intermetallic IrZn₂ [Pnma, no. 62] | r2SCAN meta-GGA | N(EF) with SOC 0.31 per eV per atom | cohesion energy calculated with SO coupling 3.35 eV atom⁻¹